DFT results

At the r2SCAN+rVV10 level, a surface Ru atom (bonded to 6 Al and 4 Ru, and to F of the adsorbate; 0.1 Å above the adsorbate-free surface's top heavy atom) beside reacted SiMe3F (split into C2H6FSi (on Ru) and CH3 (on Ru)) on bare, unpassivated (110) RuAl (coverage 1.00 × 10¹⁴ cm⁻²) (remark: other products may be lower) shows a shortest Ru-Al bond distance of 2.57 Å, a max. Ru-Al bond distance of 2.60 Å, a shortest Ru–Ru bond length of 3.00 Å, a longest Ru–Ru bond length of 3.04 Å and a ruthenium–fluorine bond distance to the adsorbate of 2.26 Å.